When F migration toward the Sc-terminated (010) face of ScSi from below (axes c < a < b, the most weakly bound atom of an adsorbed layer of 5.2 F atoms/nm² (3 per cell), with the others left on the surface, from its most stable site up to 2.15 Å deep to that on the surface) is calculated with RPBE + harmonic transition-state theory on rescaled rev-vdW-DF2 geometries and vibrations (remark: not checked against measurements; a lower route may have been missed; the saddle leads to a state with another adatom moved), the log10 k (k in s⁻¹) at 200 °C is 11.5, the log10 k (k in s⁻¹) at 300 °C is 11.7 and the log10 k (k in s⁻¹) at 400 °C is 11.9. When the reaction Ta(CH3O)4N* → Ta(CH3O)3N* + CH3O* on N-terminated ε-TaN(10-11) is calculated with optB88-vdW//rev-vdW-DF2 (remark: the same calculation in rev-vdW-DF2 missed its lab check), the Ea from the adsorbed reactant is 0.33 eV. When the cleavage of one Al–Cl bond in adsorbed Al(N(CH3)2)Cl2 to give adsorbed Al(N(CH3)2)Cl and Cl on Al-terminated NiAl(100) is calculated with harmonic transition-state theory on RPBE//rev-vdW-DF2, the decadic logarithm of the forward rate coefficient in s⁻¹ at 200 °C is 10.5, the decadic logarithm of the forward rate coefficient in s⁻¹ at 300 °C is 10.9, the decadic logarithm of the forward rate coefficient in s⁻¹ at 400 °C is 11.2, the lg(k_rev/s⁻¹) at 300 °C, site-normalised, unit coverages is 8.5 and the reactive sticking coefficient at 300 °C (log10) is 0.0. We ran G0W0@ωB97X-D3(BJ)//ωB97X-D3(BJ) on gaseous P(OMe)2 (name: dimethoxophosphorus) (remark: not checked against measurements) and found that its binding energy of occupied level 13 counted down from the HOMO, degenerate levels counted once is 16.3 eV, its binding energy of occupied level 14 counted down from the HOMO, degenerate levels counted once is 16.6 eV, its binding energy of occupied level 15 counted down from the HOMO, degenerate levels counted once is 17.1 eV, its binding energy of occupied level 16 counted down from the HOMO, degenerate levels counted once is 19.1 eV, its binding energy of occupied level 17 counted down from the HOMO, degenerate levels counted once is 22.9 eV and its binding energy of occupied level 18 counted down from the HOMO, degenerate levels counted once is 23.4 eV. When one H2O molecule in non-crystalline GeO2 (at the migration bottleneck of one glass model, centred 2.43 Å from the nearest atom before gas insertion, tightest contact 1.84 Å from guest H to host O) is calculated with r2SCAN+rVV10 (remark: not checked against measurements; a learned potential made the glass; the gas only turns or shifts at the saddle; a lower path may be missing), the overall permeation barrier along the optimal minimum-energy path (MEP) through the glass, referenced to the isolated gas species is -0.02 eV, the diffusion barrier (highest point on the lowest-barrier path through the glass, relative to the lowest-energy site) is 0.73 eV and the ZPE correction to the permeation barrier is 0.09 eV. When Si2H6* on Ru(0001) bearing 3.1 pre-adsorbed N,N′-dimethylacetamidinate (Me-amd) ligands per nm² (1.59 nm² cell, Me-amd: N,N'-dimethylacetamidinate) is calculated with optB88-vdW//rev-vdW-DF2 (remark: the same calculation in rev-vdW-DF2 missed its lab check on clean surfaces; an adsorbed state may be short-lived; only a state on top of the layer, and a chemisorbed one may have been missed; it may split as it lands), the chemisorption or physisorption energy (negative if bound) is -0.48 eV. When one impact of a neutral 25 eV Ar atom on α-cristobalite SiO2(101) with trimethylsiloxy and OH coverages of 2.4 and 2.4 nm⁻² (incident along the normal, on a line that passes 1.79 Å from H 0.4 Å above the top and 1.19 Å from H 0.1 Å below the top, slab at 0 K, depths below the host's highest atom, negative above it) is calculated with r2SCAN molecular dynamics (remark: the total energy wasn't well conserved; one trajectory, not a mean), the Ek(slab) after 1.2 fs is 0.00 eV, the Ek(slab) after 7.1 fs is 0.00 eV, the Ek(slab) after 13 fs is 0.01 eV, the Ek(slab) after 19 fs is 0.22 eV, the Ek(slab) after 25.1 fs is 1.10 eV and the Ek(slab) after 31.5 fs is 2.01 eV. We ran DFT (r2SCAN) on an N vacancy with added 2 F near the interface of SiO2 on the polar faces of GaN (1.3 Å into the GaN from interface 1, the Ga face, (0001), of GaN against SiO2) (remark: one site in one model; the defect moves or rebonds away from this site; includes a wider rearrangement of the stack; a lower state of another sort isn't counted; its rebonding leaves an atom further out short of a bond; not checked against measurements) and found that its energy released on binding 2 free F atoms, EF = E_VBM of GaN is 6.98 eV and its Eb(2 F), free-atom reference, positive if bound, EF = E_VBM + Eg/2 of GaN is 9.35 eV. When Zn-doped SiGe (F-43m, 3.7×10²⁰ cm⁻³, 1.56% of Si sites substituted) (ordered alloy, periodic dopants in charge state q = 0, undoped lattice parameters from r2SCAN, w/o SOC) is calculated with LAK on r2SCAN geometries (remark: the same calculation in HSE06 missed its lab check), the computed host band gap change from the same number of free holes alone (jellium countercharge, no dopant atoms) is 0.015 eV, the optical effective mass of the undoped host with the same number of holes in a jellium background is 0.335 m0 and the unscreened plasma energy of the pristine host with as many holes and a uniform compensating background charge is 1.74 eV. We ran RPBE//r2SCAN+rVV10 on the reaction O-H* + TiCp(NMe2)3 → O-Ti(C5H5)(NMe2)2* + HNMe2 (first ligand exchange) on hydroxylated α-Al2O3(0001), with 15.3 bridging OH per nm² (1.37 nm² supercell) (remark: not checked against measurements; other bonds change too) and found that its reaction energy with reactants and products at infinite separation is 1.18 eV. When an O atom (neighbours In at 2.10 Å (which has 5 O), In at 2.13 Å (5 O), In at 2.20 Å (5 O); 2.62 Å from the defect) at an O vacancy holding one H (charge +1; as H on metal; the missing O was bonded to 4 In; nearest metals In at 2.1 Å, In at 2.2 Å, In at 2.4 Å, In at 2.8 Å and Zn at 3.7 Å) in a-InZnO (In:Zn = 2:1) is calculated with HSE06 ΔSCF on r2SCAN geometries (remark: not checked against measurements; a learned potential made the glass; the structure isn't a minimum in HSE06; without the cell's charged background, about 0.2 eV higher per unit of positive charge), the ΔEB(O 1s) with respect to the pristine-film O average is 0.34 eV. We ran RPBE on rescaled r2SCAN geometries on a freestanding [110]-oriented nanowire, 0.47 nm in diameter, of AuAl2 in Fm-3m, #225 (4 atoms per unit cell, composition Al3Au) (remark: partly reconstructed from the ideal cut) and found that its Fermi-level DOS per atom is 0.492 states/(eV atom).